Calculated properties

| formula | space group | case | theory | result |
|---|---|---|---|---|
| ordered NbVGe₀.₅Si₀.₅ | P4mm | - | DFT-LDA | electronic DOS in a window of about ±0.2 eV centered on the Fermi energy 0.521 states/eV per atom |
| TiMo2 | Fmmm | +1.5% biaxial strain in the (010) plane, other dimensions held | DFT (PBEsol) | electronic DOS in a window of about ±0.2 eV centered on the Fermi energy 1.071 states/eV per atom; ⟨v_F⟩ 4.461 10⁵ m/s; E_strain 9.525 meV per atom; average of the two in-plane principal stresses (tension taken as positive) 6.893 GPa |
| RuRhAl₂ | Fm3̄m | - | DFT (PBEsol) | electronic DOS in a window of about ±0.2 eV centered on the Fermi energy 0.289 states/eV per atom; ⟨v_F⟩ 8.038 10⁵ m/s; E − E(P2/m) -4.64 meV per atom |
| ordered Ta₀.₅Nb₀.₅HfGe₂ | Pmmm | under biaxial strain of +2.4% in the (001) plane | DFT (PBE) | electronic DOS in a window of about ±0.2 eV centered on the Fermi energy 0.495 states/eV per atom |